Q: What does r2SCAN+rVV10 with HSE06 band edges give for the tetragonal SnO2(100)/SiC(100) (F-43m) heterojunction, coincidence cell 2?
A: The Ec(SnO2) - Ec(SiC) is -1.15 eV.